{"formula": "Rb2PtI4Cl2", "sg": "I4/mmm", "xc": "HSE06", "calculated energy band gap [eV]": 1.47}
{"formula": "cubic TiSr₂SiO₆", "sg": "Fm3̄m", "xc": "r²SCAN", "calculated energy band gap [eV]": 2.77}
{"formula": "CaInI3", "sg": "Cmcm", "xc": "HSE06", "E_f [eV/atom]": -1.28}
{"formula": "CePdBi", "sg": "P63/mmc", "xc": "r²SCAN+rVV10", "E_f [eV/atom]": -0.92}
{"formula": "Ge PKA in SiC (ε = +2.5%)", "xc": "VASP (LDA)", "threshold displacement energy [eV]": 25.2, "min. incident e⁻ energy for displacement [keV]": 544, "FP formation energy [eV]": 14.8, "activation energy E_a for return to the lattice site [eV]": 0.386}
{"formula": "SiH3(NHMe), 250 °C", "xc": "PySCF (B3LYP, small basis)", "energy of the transition state on the oxide [eV]": 0.45, "reaction energy (oxide surface) [eV]": -0.52, "base-10 logarithm of the exposure in Pa·s needed to coat the hole": 6.07}
{"formula": "cubic SnTl₂Cl₆", "sg": "Fm3̄m", "xc": "r²SCAN+rVV10", "ρ_calc [g/cm³]": 5.11, "formation energy ΔE_cp relative to the most competing phases [meV/atom]": -81, "E_coh [eV/atom]": 3.09}
{"formula": "SnSi2O6", "sg": "C2", "xc": "HSE06", "calculated energy band gap [eV]": 5.31}